Computed values

With VASP (PBE+U), we obtain for the silver (100) surface coated with MgO and capped with MnO a work function of 2.87 eV, an energy of ordering of 44.9 meV, a film force per width F/w of -4.79 N/m and a work per unit area to separate the interface into two free surfaces of 0.411 J/m2.